Simulation summary

low-density non-crystalline InGaZnO₄ (mass density 4.75 g/cm³), Zn atom (bonded to 4 O; 2.47 Å from the defect) at interstitial H (charge +1; as a hydroxyl; nearest metals Zn at 2.5 Å, In at 2.6 Å, Zn at 2.6 Å, In at 2.8 Å and In at 3.0 Å)
functional: HSE06 on r2SCAN geometries
remark: such values missed their lab check; a learned potential made the glass
electric quadrupole interaction constant C_Q(⁶⁷Zn): -24.5 MHz